1. H at the Al(111)/TiN(111) coincidence interface with Ti-terminated TiN, one solute atom per 0.90 nm², with TiN strained -1.7% and -1.7% to fit a 13:12 surface-cell match at 16.1° rotation: RPBE (remark: not checked against measurements; an idealized interface, with no sites tried inside the TiN) minimum segregation energy over all sites, relative to an interstitial site in bulk Al (negative if bound) -0.62 eV